First-principles data

According to r2SCAN+rVV10, the calcium lanthanum antimonide CaLaSb₄ [#65] has an atomic volume of 33 A^3/atom.
At the r2SCAN level, ScTiCuGa [F-43m] shows a reflectance dip wavelength of 540 nm and a dip reflectivity R_dip of 39 %.
At the r2SCAN+rVV10 level, the rubidium lead uranium telluride Rb₂PbUTe₄ [#10] shows a m_e* of 6.00 mₑ.
According to r2SCAN, Sc₅MgAu₆ intermetallic [#71] (remark: metallic, and in good metals electrons carry most of the heat) has a ratio of bulk to shear moduli (K/G) of 2.75, a longitudinal speed of sound of 3.92 km/s, a shear sound velocity of 1.94 km/s, an average elastic wave velocity v_m of 2.18 km/s, a Debye temperature T_D of 242 K and a minimal lattice thermal conductivity (k_min) of 0.61 W/(m·K).
According to r2SCAN, Ti₂V₃Ru intermetallic [#194] has a V NQCC (absolute value) of 1.40 MHz, a frequency of the uppermost V NQR line of 0.285 MHz, an EFG tensor eigenvalue V_zz for Ru of 14.2 ×10²¹ V/m², a (V_xx − V_yy)/V_zz at the Ru site of 0.00, a Ru NQCC (absolute value) of 158 MHz and a frequency of the uppermost Ru NQR line of 47.4 MHz.
At the r2SCAN level, Ti3Co4Ge2Si2 [Immm] shows a Ge NQCC (absolute value) of 36.9 MHz, a frequency of the uppermost Ge NQR line of 5.73 MHz, an EFG tensor eigenvalue V_zz for Si of -2.44 ×10²¹ V/m² and a (V_xx − V_yy)/V_zz at the Si site of 0.77.
At the r2SCAN level, SrNi₅Zn₇ intermetallic [#44] shows a Ni 3d orbital occupancy per atom of 9.0, a nickel 3d band centre (filled states only, Fermi level at zero) of -1.72 eV, a Zn 3d orbital occupancy per atom of 10 and a zinc 3d band centre (filled states only, Fermi level at zero) of -7.49 eV.
At the r2SCAN level, Ti₂NH [#156] shows a theoretical band gap E_g of 0.0 eV.
According to r2SCAN shifted to the HSE06 gap, TlPTeO₅ [#2] has an optical absorption edge at 1 μm⁻¹ (direct transitions only) of 4.85 eV, a theoretical excess of the optical onset over the energy gap of 0.20 eV, an optical absorption edge at 10 μm⁻¹ (direct transitions only) of 5.19 eV, a direct optical absorption coefficient α at λ = 589 nm of 0.00 per μm and a η_max of an ideal 0.5 μm thick solar cell (direct transitions only) of 0.0 %.
According to r2SCAN, Cu2NiSiS4 [Fmm2] has an EFG tensor eigenvalue V_zz for Cu of -1.59 ×10²¹ V/m², a (V_xx − V_yy)/V_zz at the Cu site of 0.23, a Cu NQCC (absolute value) of 8.47 MHz, a frequency of the uppermost Cu NQR line of 4.27 MHz, an EFG tensor eigenvalue V_zz for Ni of -6.45 ×10²¹ V/m² and a (V_xx − V_yy)/V_zz at the Ni site of 0.96.
According to r2SCAN, the 119Sn Mössbauer resonance in SrNiPdSn₂ intermetallic [#119] has a δ_IS (Sn, rel. to CaSnO₃ or SnO₂) of 1.86 mm/s, a quadrupole splitting ΔE_Q of Sn of -1.00 mm/s, an EFG tensor eigenvalue V_zz for Sn of 12.0 ×10²¹ V/m² and a (V_xx − V_yy)/V_zz at the Sn site of 0.16.
At the r2SCAN + spin-orbit coupling level, the barium tungsten nitride Ba₃WN₄ [#31] shows a spin-orbit-induced spin splitting in the valence band of 0.00 meV and a magnitude of the conduction-band spin splitting of 0.00 meV.